tetragonal Cs₂ReFBr₅ in I4mm, neutral V_Br center (site 1 of 2), 36-atom supercell, referenced to the pure elements / DFT-PBEsol (remark: not the ground state) / defect formation energy: 2.90 eV
cubic perovskite SrFeO₃, neutral Oᵢ center, 35-atom supercell, referenced to the pure elements / DFT-PBEsol / defect formation energy: 1.91 eV
trigonal Au₂AgInSb in P3m1, neutral Ag_Sb center, 30-atom supercell, referenced to the pure elements / r2SCAN+SOC (remark: doubtful: it includes the strain energy of another functional's geometry) / defect formation energy: 0.17 eV
In5GaTeSe5, neutral In vacancy (site 3 of 5) in a sheet, 36-atom cell, from the pure elements / DFT (LDA) (remark: doubtful: it includes the strain energy of another functional's geometry) / defect formation energy: 2.26 eV